First-principles data

MgMo3B8 (C2/m) by DFT-r2SCAN → volume 8.8 Å³ per atom
Pd2AlTe (P4/nmm) by DFT-r2SCAN → bulk modulus 42 GPa
vanadium(IV) sulfide (P3) by r²SCAN+rVV10 (remark: the magnetic order is undecided) → largest atomic moment 0.90 μB, magnetisation 0.01 T, size of the spin polarisation at Fermi level 35 %, lead of parallel spins over the best other order -1 meV per magnetic atom
SrSiAs2 (I-42d) by DFT-r2SCAN → density 4.33 g/cm³, energy above competing phases 31 meV/atom, cohesive energy 3.80 eV/atom
TaWMn2 (Fm-3m) by DFT-PBEsol → net moment 0.00 μB per atom
strontium orthoarsenate (R-3m), (11-20) surface plane by DFT-r2SCAN → surface energy 0.78 J/m²
L21 Ni2TiGa, (110) surface plane, ISPIN = 1 by DFT-r2SCAN → work function 4.35 eV
Ba3IrTe5 (P63/mcm) by DFT-r2SCAN → energy of formation -1.33 eV per atom